First-principles data

At the HSE level, ScGe (Cmcm) (applied [001]–[100] shear of +3%) (remark: without LO-TO splitting) shows a highest optical phonon frequency at Γ of 283 1/cm.